{"formula": "pristine W(110)", "case": "reaction Hf(NMe2)4 → C8H23HfN4* + H* (by C-H scission; Hf(NMe2)4 = tetrakis(dimethylamido)hafnium), supercell area of 1.13 nm²", "xc": "r2SCAN+rVV10", "transition-state Bader charge of the reacting W atom [e]": 0.18, "transition-state Bader charge of the reacting C atom [e]": 0.16, "transition-state Bader charge of the reacting H atom [e]": -0.15}